DFT results

low-density a-InGaZnO4 model with ρ = 5.24 g·cm⁻³, Zn atom (neighbours O at 1.89, 1.92, 2.00 and 2.01 Å; nearest metal Ga at 2.73 Å; 2.33 Å from the defect) at interstitial H (charge 0; as H on metal; nearest metals Zn at 1.7 Å, Zn at 2.3 Å, Zn at 2.9 Å, Ga at 3.1 Å and In at 3.4 Å) | r²SCAN (remark: a learned potential made the glass; this form is never the stable one in HSE06) | s-channel spin population in the atom's projector augmented-wave sphere: -0.003 electrons | p-orbital spin population in the atom's PAW sphere: -0.003 electrons | d spin density integrated over the atom's PAW sphere: 0.006 electrons
reaction O2* → 2 O* on Mo/Si-terminated tetragonal MoSi2(110) | optB88-vdW//rev-vdW-DF2 (remark: the same calculation in rev-vdW-DF2 missed its lab check; it probably has a faster way to split; the saddle is mainly another motion than the bond's breaking) | activation energy from the adsorbed reactant: 0.12 eV | TS energy vs. gas-phase reactant: -2.76 eV
rutile SnO2 (P42/mnm), Al on Sn's site next to Nb on Sn's site, charge 0, atom: O with 1 Nb at 1.93 Å, 1 Al at 2.09 Å and 1 Sn at 2.11 Å, 1.9 Å from the defect | r²SCAN ΔSCF (remark: such values missed their lab check) | binding-energy shift of the O 1s photoemission peak from its position in the defect-free material: 0.02 eV | O 1s initial-state CLS vs. defect-free bulk: 0.23 eV | final-state term of the O 1s CLS (referenced to the defect-free bulk): -0.21 eV
GaN, Si atom occupying a N lattice site, M_tot = 1 μ_B at q = +4, M_tot = 0 μ_B at q = +3, metastable state at q = +4 | HISS (remark: it has rearranged away from the named sites; one charge is never the lowest (negative U); the same atoms are lower as another defect; an unsure charge correction; such values missed their lab check) | Franck–Condon energy EFC in final charge state +4, from the ground-state geometry of initial charge state +3: 0.70 eV | dimensionless Huang–Rhys coupling constant S for the defect relaxing in charge state +4 from its charge +3 geometry: 21 | effective phonon frequency ħΩ for charge state +4 in the +4/+3 configuration coordinate diagram: 29 meV | Franck–Condon energy EFC in final charge state +3, from the ground-state geometry of initial charge state +4: 0.74 eV | dimensionless Huang–Rhys coupling constant S for the defect relaxing in charge state +3 from its charge +4 geometry: 22 | effective phonon frequency ħΩ for charge state +3 in the +4/+3 configuration coordinate diagram: 30 meV